Computed values

crystal & case & functional & remark & mixing energy relative to isostructural MgSn$_5$O$_6$ and MgGe$_5$O$_6$ sheets [meV/atom] \\
\hline
MgSn$_2$Ge$_3$O$_6$ & 2D sheet & DFT (r2SCAN) & doubtful: the cell and its end members may not have kept one structure & 3.608 \\